First-principles data

Within PBEsol, cubic LuCu5 (r2SCAN-relaxed structure) is found to have a mean Fermi velocity of 4.13 ×10⁵ m/s. Within scalar-relativistic r²SCAN, the Be–Tl pair (neutral atoms, isolated) (for the lowest-energy unrestricted determinant found) is found to have a net number of unpaired spins (0.45 Å apart) of 1, a net number of unpaired spins (0.5 Å apart) of 1, a net number of unpaired spins (0.6 Å apart) of 1, a net number of unpaired spins (0.7 Å apart) of 3, a net number of unpaired spins (0.8 Å apart) of 3 and a net number of unpaired spins (0.9 Å apart) of 3. Within PBEsol ΔSCF on r²SCAN+rVV10 geometries, an O atom (in C5O5W; bonded to C, and to Ru of the surface; O-C 1.21 Å, O-surface Ru 2.28 Å) of reacted W(CO)6 (split into C5O5W (on Ru) and CO (on Ru)) on bare (0001)-oriented ruthenium surface (surface concentration Γ = 0.99 nm⁻²) (remark: its lab check passed, but had no case like this; other products may be lower) is found to have a core-level O 1s binding energy (from the Fermi level, calibrated to one measured line) of 531.43 eV. Within r²SCAN+rVV10, the reaction O(g) → O(surface) on initially bare Al(100), after adsorbing 6.3 O per nm² (1.27 nm² cell) (remark: this method missed its lab check; a rebuilt layer, which a real surface needn't reach) is found to have a mean reaction energy (from zero up to this coverage) of -7.65 eV. the gas-phase dissociative electron attachment e⁻ + MoCpMe(CO) → MoMe(CO) + Cp⁻ was studied in r²SCAN-D4//ωB97X-D3(BJ) (remark: not checked against measurements; a ground state's spin is unsure), where its thermochemical threshold energy at 0 K equals 2.12 eV. Within r²SCAN+rVV10, MoF6 on β-Si3N4(0001) with surface coverages of 6.0 OH/nm² and 6.0 NH/nm² (molecularly adsorbed at 0.67 per nm²) (remark: the surface is metastable, as it has a lower form; a bond of the surface opens) is found to have a deformation energy of the surface of 1.89 eV, a deformation energy of the adsorbate of 2.62 eV, an interaction energy of the deformed adsorbate and surface of -5.15 eV and a nonlocal dispersion term of the adsorption energy of -0.37 eV. Within CCSD(T)//ωB97X-D3(BJ), the gas-phase ion-pair formation e⁻ + Ir(NMe2) → Ir⁻ + NMe2⁺ + e⁻ (remark: not checked against measurements; a ground state's spin is unsure; the ion is taken intact, though it has a lower isomer) is found to have a thermochemical threshold energy at 0 K of 10.18 eV. Within HSE06, an oxygen-site vacancy neighboring a carbon-for-oxygen substitution (V_O–C_O) in β-Ga2O3 (C2/m, monoclinic) (charge +1, spin 1/2, on the O site with 3 Ga at a mean 1.91 Å and the O site with 4 Ga at a mean 2.01 Å, about Cs symmetry, nucleus: Ga with 4 O at 1.82 to 1.86 Å, 4.47 Å from the atom with the most spin, mean of 2 alike) (remark: this charge is never the stable one; the isotropic part lacks core polarization) is found to have an isotropic ⁶⁹Ga hyperfine coupling a of 21.3 MHz and an axial ⁶⁹Ga hyperfine coupling b (A∥ = a + 2b) of 1.58 MHz. Within r²SCAN+rVV10, TiO2 (rutile phase, 8-f.u. supercell, 1 Ti replaced with Ge) (C2/m phase in a (001) film, misfit strain u_m = 0%, referred to ideal rutile axes a ≤ b) (remark: this method missed its lab check; r2SCAN+rVV10 missed a lab check of how strain shifts anatase's soft mode; undoped rutile TiO2 comes out much too soft) is found to have a soft-mode frequency along a of 82 cm-1, a soft-mode frequency along b of 82 cm-1, a soft-mode frequency along c of 108 cm-1, a soft-mode share of the ionic permittivity along a of 0.23, a soft-mode share of the ionic permittivity along b of 0.23 and a soft-mode share of the ionic permittivity along c of 0.45. the gas-phase reaction Zr(nPr)Cl3 → ZrCl3 + nPr was studied in r²SCAN-D4//PBE0-D3(BJ) (remark: not checked against measurements), where its bond dissociation enthalpy at 298 K equals 262.8 kJ/mol. Within PBEsol, interstitially dissolved O at the [001] symmetric tilt Σ5 (210) boundary in CsCl-type RuAl (one solute per 1.19 nm² of boundary area) (remark: not checked against measurements) is found to have a Rice-Wang change in the work of separation per solute atom (negative if embrittling) (solute at its most stable site on either fracture surface) of -1.75 eV. regular Zn-O bond near the a-HfO2/a-InGaZn4O7 interface (0.2 Å into the amorphous HfO2 from interface 1, total charge 0, reaction: among the atoms of Zn-O + H2O, a step that breaks O-Hf and O-H and forms Ga-O, Zn-O, Zn-O, O-Hf and O-H) was studied in HSE06 (remark: one path at one site in one model; a more direct path may be much lower; an end point may not be fully relaxed; not checked against measurements), where its energy of the transition state relative to the neutral site alone and H2O in the gas equals 0.82 eV.